Calculated properties

1. fcc Rh Σ3(112)[1-10] symmetric tilt GB with C solute, interstitial solute, areal density 1.41 nm⁻²: r²SCAN shortest C-Rh distance 2.01 Å, Bader charge of the C solute -0.56 e, expansion normal to the boundary, relative to the clean one 0.05 Å